diffusive transport of aluminum in the bulk of copper was studied in r²SCAN+rVV10 (remark: the same calculation in r2SCAN missed its lab check), where its relative energy of substitutional Al, referenced to the most stable Al state there equals 0.00 eV and its energy of substitutional Al paired with an Cu-site vacancy, relative to the lowest-energy Al state there equals 1.22 eV.